DFT results

Within r²SCAN+U, monoclinic NaUO2F2 [P2_1/c] is found to have an energy of formation of -3.40 eV per atom.
Within DFT (r2SCAN), rhombohedral Li4CdO3 [R-3m] is found to have an energy of formation of -1.80 eV per atom.
monoclinic ZnMnGe2O6 [P2_1/c] was studied in r²SCAN+U, where its energy of formation equals -1.91 eV per atom.
triclinic Lu2Cu(SO4)2(TeO3)2 [P-1] was studied in r²SCAN+U, where its energy of formation equals -2.06 eV per atom.
Within DFT (r2SCAN), HoCu2Ge2 [I4/mmm] is found to have an energy of formation of -0.54 eV per atom.
cubic cobalt digermanide [Fm-3m] was studied in DFT (r2SCAN), where its energy of formation equals -0.01 eV per atom.
Within DFT (r2SCAN), hexagonal HfZr2 [P-62m] is found to have an energy of formation of 0.01 eV per atom.
orthorhombic neodymium cobalt oxide [Pnma] was studied in r²SCAN+U, where its energy of formation equals -2.50 eV per atom.
orthorhombic ZrMn6Al6 [Imm2] was studied in DFT (r2SCAN), where its energy of formation equals -0.30 eV per atom.
monoclinic MgAg4Au [C2/m] was studied in DFT (r2SCAN), where its energy of formation equals -0.14 eV per atom.
Within DFT (r2SCAN), IrSb2 [Pnnm] is found to have an energy of formation of -0.39 eV per atom.
rhombohedral YCo2RuGa4 [R-3m] was studied in DFT (r2SCAN), where its energy of formation equals -0.34 eV per atom.